First-principles data

At the HSE06-D3(BJ) on r²SCAN+rVV10 geometries level, a bilayer of PtSSe (Se-Pt-S from the bottom) on GaS midway between AbbA BcA and AbbA CaB stacking (sites labeled bottom to top, uppercase for anions and lowercase for cations, strained to the same lattice parameter) (remark: not checked against measurements; sensitive to the layer spacing, which this method didn't relax) shows an energy relative to AbbA BcA stacking of 20.40 meV per unit cell.
According to r²SCAN+rVV10, a parallel bilayer of CdI2-type ZnBr2 on GaSe in AbbA CaB stacking (sites lettered from the bottom, anions in capitals, strained to a common lattice) (remark: not checked against measurements) has an energy relative to AbbA BcA stacking of 1.63 meV per unit cell, an interlayer spacing between the facing atomic planes of 3.318 Å, an electrostatic potential step (vacuum above minus below) of 87.1 mV, an interlayer breathing mode of rigid layers of 25.6 cm-1 and an electron transfer from the lower layer to the upper of -2.27 ×10¹² cm⁻².
At the LDA level, a parallel bilayer of MgBr2 on GaSe in AbbA CaB stacking (sites lettered from the bottom, anions in capitals, strained to a common lattice) (remark: not checked against measurements) shows an energy relative to AbbA BcA stacking of 1.76 meV per unit cell, an interlayer spacing between the facing atomic planes of 3.158 Å, an electrostatic potential step (vacuum above minus below) of 143.8 mV, an interlayer shear mode of rigid layers of 13.9 cm-1 and an interlayer breathing mode of rigid layers of 27.4 cm-1.